Computed values

1. OsOCl₂ (No. 71), sheet, 2-layer stack: r2SCAN meta-GGA density of states within about 0.2 eV of the Fermi level 0.216 states/eV per atom
2. Zr₂Ta₂Rh (101) (No. 139), film 9.7 angstroms in thickness: r2SCAN meta-GGA density of states within about 0.2 eV of the Fermi level 0.877 states/eV per atom
3. YCuZn (101̄0) (No. 189), film 12.2 angstroms in thickness: r2SCAN+SOC (remark: doubtful) density of states within about 0.2 eV of the Fermi level 0.869 states/eV per atom
4. ZrMnGe (010) (No. 62), film 3.7 angstroms in thickness: GGA-PBEsol density of states within about 0.2 eV of the Fermi level 0.988 states/eV per atom, spin polarisation near the Fermi level -39.09 %, largest spin moment on one atom 3.069 μB